{"compound": "F₆GaIn", "space_group": "R3̄", "method": "r²SCAN", "one-dimensional rms displacement of In atoms at 298 K [Å]": 0.083, "one-dimensional rms displacement of Ga atoms at 298 K [Å]": 0.082, "one-dimensional rms displacement of F atoms at 298 K [Å]": 0.113}